First-principles data

r²SCAN predicts that the neutral O vacancy (VO) (site 1 of 2) in YGe2TaO8 (space group No. 119) (simulation box of 36 atoms) (remark: doubtful: the result may have an error that comes from the set-up or the analysis) has an average outward relaxation of the first-neighbor shell around the defect of -0.307 Å.
LDA predicts that Cs2SrSn2S4 (space group No. 12) has a softest optical mode frequency at q = 0 (negative if unstable) of 27.68 cm-1.
PBEsol gives CdAl4SbP3Se (space group No. 6) a formation energy from the elements of -0.43 eV/atom.
r²SCAN+D3(BJ)-ATM gives Sn-site Cd (CdSn) in Y4Zn3Sn (space group No. 166) (with 14.3% cadmium) a density of electronic states g(E) within roughly 0.4 eV on either side of the Fermi level of 0.634 states/eV per atom.
HSE06 predicts that a (110)-oriented surface of MoAl (space group No. 227) (4.4 Å thick film) (remark: doubtful: it includes the strain energy of another functional's geometry) has a surface energy of 2.33 J/m2.
PBEsol gives Se substituting for S in Ag2HgGeSTe3 (space group Cm) (1 in 4) an energy of substitution of 0.10 eV.
HSE06 predicts that Zn-site Al (AlZn) in Sr5Mg4Zn (space group No. 123) (1 out of 4) has a density of electronic states g(E) within roughly 0.4 eV on either side of the Fermi level of 0.726 states/eV per atom.
MEAM (force field) predicts that a (010)-oriented surface of Ni7Al3 (space group No. 12) (3.6 Å thick film) has a surface energy of 1.73 J/m2.
r²SCAN+D4 predicts that a (100)-oriented surface of Cd2OSe (space group No. 62) (12.0 Å thick film) has an ionization potential of 5.11 eV.
PBEsol predicts that a (101)-oriented surface of HoCuAs2 (space group No. 129) (3.6 Å thick film) has a calculated E_gap of 0.00 eV.
r²SCAN+D3(BJ) gives a sheet of RhClI2 (space group C2/m) (1 layer) a directionally averaged hole effective mass (harmonic mean) of 3.750 m0.
PET-OMat-S (machine-learned potential) predicts that TaW2 (space group No. 194) has a formation energy from the elements of 0.08 eV/atom.
HISS gives an isolated sheet of Mo3S2SeTe3 (space group No. 8) (1-layer) (remark: doubtful) an ionization potential of 6.00 eV.
B3PW91 gives MgAlGaTe4 (space group No. 5) (remark: doubtful: it includes the strain energy of another functional's geometry) a ΔE_mix vs. I-4 MgGa2Te4 and I-4 MgAl2Te4 of 1.582 meV per atom.
PBEsol+D3 gives a neutral Al antisite on the Ge site (AlGe) in CaAl3Ge (space group No. 1) (simulation box of 25 atoms) a density of electronic states g(E) within roughly 0.4 eV on either side of the Fermi level of 0.414 states/eV per atom.
r²SCAN gives Ag2CoAlF7 (space group No. 74) a maximum local spin moment of 2.697 μB.
HSE06 predicts that a (11-20)-oriented surface of Ti3WAl2C2 (space group No. 156) (6.0 Å thick film) (remark: doubtful: it includes the strain energy of another functional's geometry) has a surface energy of 2.75 J/m2.
BEEF-vdW gives a (100)-oriented surface of Pd7CuP2 (space group No. 139) (3.9 Å thick film) (remark: doubtful: it includes the strain energy of another functional's geometry) a surface energy of 1.11 J/m2.
PBEsol predicts that a (11-20) film of Mg2Pd3Sb (about 9 Å thick (on the ordered crystal's own axes), with Ca for the outermost Mg) has a calculated E_gap of 0.00 eV.
HSE06 gives a (100)-oriented surface of Pd8SnSb2 (space group No. 12) (13.8 Å thick film) a calculated E_gap of 0.00 eV.
EAM (force field) predicts that Fe2Co2Ni (space group No. 160) has an isotropic shear modulus μ (Hill approximation) of 49.30 GPa, an aggregate Young's modulus Y (VRH) of 133.6 GPa, an elastic constant C11 of 265.9 GPa, an elastic constant C12 of 113.6 GPa, an elastic constant C13 of 81.70 GPa and an elastic constant C33 of 290.8 GPa.
r²SCAN gives a (110)-oriented surface of zinc-blende BAs (22.0 Å thick film) a conduction band minimum below the vacuum level of 4.73 eV.
r²SCAN predicts that an isolated sheet of Pd2S3 (space group No. 59) (1-layer) has a conduction band minimum below the vacuum level of 4.57 eV.
AM05 gives a neutral Ba vacancy in Li3Ba2NbN4 (space group C2/c) (60-atom cell) a total spin moment ms of the cell of 2.001 μB and a maximum local spin moment of 0.208 μB.